First-principles data

| Formula | Symmetry | System | Functional | Remark | Result |
|---|---|---|---|---|---|
| NbWO5 | Amm2 | - | PBE | doubtful: it includes the strain energy of another functional's geometry | E_f -2.35 eV atom⁻¹ |
| NbW2MoSi8 | Cmmm | -3% biaxial strain in the (100) plane | PBEsol | - | E_strained − E_unstrained 47.52 meV/atom; average of the two in-plane principal stresses (tension taken as positive) -19.95 GPa |
| TaNb3P4 | C2 | +1% uniaxial strain along [100] | PET-OMAD-S (machine-learned potential) | - | V/N 15.6 Å3/atom |
| Al8P4Sb3As | R3m | -4.5% (0001) biaxial strain | PBE | doubtful: it includes the strain energy of another functional's geometry | E_strained − E_unstrained 63.62 meV/atom |